Computed values

loss of one H atom from adsorbed CH₃CHCHC to the N/Ti-terminated TiN(100) surface, leaving CH₂CHCHC* and H*
functional: harmonic transition-state theory on rev-vdW-DF2
remark: this method missed its lab check on barriers
log10 of the forward rate constant in s⁻¹ (200 °C): 1.1
log10 of the forward rate constant in s⁻¹ (300 °C): 3.0
log10 of the forward rate constant in s⁻¹ (400 °C): 4.4
log10 of the backward rate constant in s⁻¹ (300 °C, per site at unit coverages): 7.8

decomposition of surface-bound CH₃CH₂OH to surface-bound CH₃CH₂O and H on Mo(110) with 10.7 coadsorbed F atoms per nm², 1.12 nm² cell
functional: harmonic transition-state theory on r2SCAN+rVV10//rev-vdW-DF2
remark: the same calculation in rev-vdW-DF2 missed its lab check on clean surfaces' barriers; the layer has a lower arrangement that the search missed; the barrier may be too high, as the path starts above the reactants' lowest state
log10 of the forward rate constant in s⁻¹ (200 °C): 7.1
log10 of the forward rate constant in s⁻¹ (300 °C): 8.2
log10 of the forward rate constant in s⁻¹ (400 °C): 9.0
log10 of the backward rate constant in s⁻¹ (300 °C, per site at unit coverages): -3.3

dissociation of adsorbed C₂H₂ into 2 adsorbed CH on Rh(111) at a C precoverage of 4.0 nm⁻², 1.01 nm² cell
functional: harmonic transition-state theory on optB88-vdW//rev-vdW-DF2
remark: the same calculation in rev-vdW-DF2 missed its lab check on clean surfaces' barriers; the barrier may be far too high, as the top wasn't joined to the reactant; no saddle, as the path falls straight to the products
log10 of the forward rate constant in s⁻¹ (200 °C): 5.2
log10 of the forward rate constant in s⁻¹ (300 °C): 6.5
log10 of the forward rate constant in s⁻¹ (400 °C): 7.4
log10 of the backward rate constant in s⁻¹ (300 °C, per site at unit coverages): 4.8

Langmuir–Hinshelwood step RhCl(PF₃)₂* + H* → Rh(PF₃)₂* + HCl* on the Si termination of RhSi(011) (structure type MnP, lattice constants b < a < c)
functional: harmonic transition-state theory on RPBE//rev-vdW-DF2
log10 of the forward rate constant in s⁻¹ (200 °C, per site at unit coverages): 0.2
log10 of the forward rate constant in s⁻¹ (300 °C, per site at unit coverages): 2.5
log10 of the forward rate constant in s⁻¹ (400 °C, per site at unit coverages): 4.2
log10 of the backward rate constant in s⁻¹ (300 °C, per site at unit coverages): 9.3

the reaction CH3NH2* → CH2NH2* + H* on Ru/Si-terminated CsCl-type RuSi(110)
functional: harmonic transition-state theory on optB88-vdW//rev-vdW-DF2
remark: the same calculation in rev-vdW-DF2 missed its lab check on barriers
log10 of the forward rate constant in s⁻¹ (200 °C): -0.5
log10 of the forward rate constant in s⁻¹ (300 °C): 1.7
log10 of the forward rate constant in s⁻¹ (400 °C): 3.3
log10 of the backward rate constant in s⁻¹ (300 °C, per site at unit coverages): 6.3
log10 of the reaction probability per collision from the gas (300 °C): -5.6

reaction Ir(CH2CHCHCH2)(Cp)* → Ir(cyclo[CCHCHCHCH])(CH2CHCHCH2)* + H* on Ir(211)
functional: harmonic transition-state theory on optB88-vdW//rev-vdW-DF2
remark: the same calculation in rev-vdW-DF2 missed its lab check on barriers; the barrier may be far too high, as the path may not begin at the reactant's lowest pose; DFT didn't follow the whole path
log10 of the forward rate constant in s⁻¹ (200 °C): 5.5
log10 of the forward rate constant in s⁻¹ (300 °C): 6.9
log10 of the forward rate constant in s⁻¹ (400 °C): 7.8
log10 of the backward rate constant in s⁻¹ (300 °C, per site at unit coverages): -10.1
log10 of the reaction probability per collision from the gas (300 °C): 0.0

CoH(PF₃)₃* dissociation into CoH(PF₃)₂* and PF₃* on the Co/Si-terminated CoSi(100) surface
functional: harmonic transition-state theory on r2SCAN+rVV10//rev-vdW-DF2
remark: the same calculation in rev-vdW-DF2 missed its lab check on barriers; the energy of spin polarization is rev-vdW-DF2's; the slab's lower magnetic state isn't used
log10 of the forward rate constant in s⁻¹ (200 °C): 8.4
log10 of the forward rate constant in s⁻¹ (300 °C): 9.1
log10 of the forward rate constant in s⁻¹ (400 °C): 9.7

Ti(CH₃)Cl₂* + AlH₃Cl* -> TiH(CH₃)Cl₂* + AlH₂Cl* on Al-terminated Al₃Ti (110)
functional: harmonic transition-state theory on rev-vdW-DF2
remark: this method missed its lab check on barriers
log10 of the forward rate constant in s⁻¹ (200 °C, per site at unit coverages): 10.1
log10 of the forward rate constant in s⁻¹ (300 °C, per site at unit coverages): 10.6
log10 of the forward rate constant in s⁻¹ (400 °C, per site at unit coverages): 10.9
log10 of the backward rate constant in s⁻¹ (300 °C, per site at unit coverages): 6.9